DFT results

r²SCAN gives RhBiBa2O6 (Fm-3m) a net magnetization of 0.19 μ_B/atom.

r²SCAN predicts that Mo3Al2Si4 (C222) has a formation energy of -0.43 eV atom⁻¹.

r²SCAN gives LaRh2B2C (I4/mmm) an intrinsic resistivity at 300 K of 15.6 micro-ohm cm.

r²SCAN predicts that Bi2GeWO8 (I-4) has a mean atomic volume of 12.9 Å³ per atom.

r²SCAN predicts that Mg2SiTe4 (Pnma) has a calculated density of 4.60 g cm⁻³, a formation energy with respect to competing phases of 20 meV per atom and a cohesive energy per atom of 3.08 eV atom⁻¹.

r2SCAN+rVV10 gives RbLiS (P4/nmm) a formation energy of -1.41 eV atom⁻¹.

GGA-PBEsol gives Au2SrSi2 (P4/nmm) an electron-phonon-coupling-weighted log-average phonon energy of 12.4 meV, a defect-free London length λL of 46 nm, a clean-limit coherence length of 917 nm and a twice the first moment of the Eliashberg function α²F(ω) of 186 meV².

r2SCAN+rVV10 predicts that CAs2O5 (P213) has a mean atomic volume of 15.0 Å³ per atom.